{"compound": "FeNi6Ge", "space_group": "P4/mmm", "system": "neutral Ge vacancy, 32-atom cell", "method": "r²SCAN+rVV10", "mean density of states in a window of roughly ±0.4 eV centred on EF [states/eV per atom]": 0.583, "spin polarization P close to the Fermi level [%]": -46.93, "net spin magnetisation per cell [Bohr magnetons]": 26.23, "maximum local spin moment [Bohr magnetons]": 3.227}
{"compound": "Li2KAsBr6", "space_group": "R-3", "system": "(11-20) face, slab thickness = 10.0 Å", "method": "PBEsol+D3", "ionization potential [eV]": 6.52}
{"compound": "HfTiGe4", "space_group": "C2/m", "method": "PET-OMat-S (machine-learned potential)", "frequency of the lowest Γ-point optical mode (negative values denote imaginary frequencies) [cm⁻¹]": 85.27}
{"compound": "SmMoO4", "space_group": "I41/amd", "method": "MACE-MPA-0 (machine-learned potential)", "atomic volume [Å³/atom]": 15.7}